First-principles data

- clean Cu(111) surface, surface Cu atom (bonded to 9 Cu, and to I of the adsorbate; level with the adsorbate-free surface's top heavy atom; one of 9 alike) beside reacted SbI3 (split into Sb (on Cu) and 3 × I (on Cu)), surface coverage 1.14 nm⁻²: RPBE ΔSCF on r2SCAN+rVV10 geometries (remark: its lab check passed, but had no case like this; other products may be lower) E<sub>B</sub>(Cu 2p3/2) (E<sub>F</sub> = 0, calibrated to one experimental line) 932.70 eV, ΔE<sub>B</sub>(Cu 2p3/2) relative to the substrate line -0.11 eV